Calculated properties

- In4AsPO10 (P1): MACE-MPA-0 (machine-learned potential) VRH shear modulus G 42.44 GPa, isotropic Young's modulus in the Voigt–Reuss–Hill (VRH) scheme 109.1 GPa, max. Γ phonon freq. (computed cell) 975.9 cm^-1, formation energy referenced to the P-1 phases of In$_2$PO$_5$ and In$_2$AsO$_5$ 1.407 meV atom⁻¹, isotropic Poisson ratio (VRH) 0.285, isotropic aggregate V$_P$ 5.043 km s⁻¹
- beta-Sn3N4 (P63/m): SevenNet-l3i5 (machine-learned potential) VRH shear modulus G 35.99 GPa, isotropic Young's modulus in the Voigt–Reuss–Hill (VRH) scheme 96.90 GPa, stiffness matrix element C11 145.8 GPa, stiffness matrix element C12 88.80 GPa, stiffness matrix element C13 64.47 GPa, stiffness matrix element C33 224.8 GPa [lab value: Sn3N4 (γ, spinel, Fd-3m): shear modulus = 64 GPa (nanoindentation)]